Simulation summary

## Si–Si bond breaking by F⁻ attack on Si(SiH$_{3}$)$_{2}$(OH)-SiH$_{3}$ in water (cluster model for Si), microsolvated by 6 extra waters, 1 mol/L etchant, associative route
ωB97M-V/C-PCM//B3LYP-D4 results
remark: this method missed its lab check; the change with temperature is unreliable; rough, as its top isn't a saddle
log10 of the Eyring rate per bond in s⁻¹ (80 °C, 1 mol/L of etchant): 2.9

## SiO$_{2}$ etching by aqueous HF$_{2}$⁻ plus NH$_{4}$⁺ (cluster Si(OH)F$_{2}$-OSiH$_{3}$, Si-O bond broken), 3 extra explicit H2O, [preassociated etchant] = 1 M, associative mechanism
ωB97M-V/C-PCM//B3LYP-D4 results
remark: this method missed its lab check; the change with temperature is unreliable
log10 of the Eyring rate per bond in s⁻¹ (80 °C, 1 mol/L of preassociated etchant): 5.7

## attack of aqueous HF on Si(SiH$_{3}$)F$_{2}$–H (molecular model of Si) with Si–H bond rupture, microsolvated by 3 extra waters, 1 mol/L etchant, associative route
PBE0-D3(BJ)/SMD//B3LYP-D4 results
remark: this method missed its lab check; the change with temperature is unreliable
log10 of the Eyring rate per bond in s⁻¹ (80 °C, 1 mol/L of etchant): 4.8

## aqueous cleavage of the Ge-Si bond of Ge(OSiH3)2(SiH3)-SiH3 (a cluster model of SiGe under its native oxide) by F⁻, microsolvated by 3 extra waters, 1 mol/L etchant, associative route
LC-ωPBE-D3(BJ)/SMD//B3LYP-D4 results
remark: this method missed its lab check; the change with temperature is unreliable; B3LYP-D4 and ωB97M-V disagree, so the saddle may be misplaced; ωB97M-V's barriers for Ge and SiGe are far above those from measured etch rates
log10 of the Eyring rate per bond in s⁻¹ (80 °C, 1 mol/L of etchant): -11.2